DFT results

[transition-state theory on rev-vdW-DF2//r²SCAN+rVV10 (no better than guessing on published processes)] bare W(110) as against amorphous SiO2 with 4.1 × 10¹⁴ OH/cm², initial uptake of MoOCl4 after the inhibitor butanal (100 Pa; a full layer wherever it stays), precursor supplied at 10 Pa (remark: this method missed its lab check on sticking probabilities; first steps on ideal surfaces, not a film's selectivity; one patch of a glass that a learned potential made; the limits are for a further step that takes 1 s or no time; the slab has a lower form; this approach missed its lab check on selectivity; uptake on W(110) is rough): log10 uptake-rate ratio, W(110) over SiO2, at 250 °C (lower bound) = -3.7, log10 uptake-rate ratio, W(110) over SiO2, at 400 °C (lower bound) = -5.8, log10 uptake-rate ratio, W(110) over SiO2, at 550 °C (lower bound) = -7.1, upper limit of the common logarithm of the uptake rate on W(110) divided by that on SiO2, 250 °C = 2.3, upper limit of the common logarithm of the uptake rate on W(110) divided by that on SiO2, 400 °C = 2.5, upper limit of the common logarithm of the uptake rate on W(110) divided by that on SiO2, 550 °C = 2.3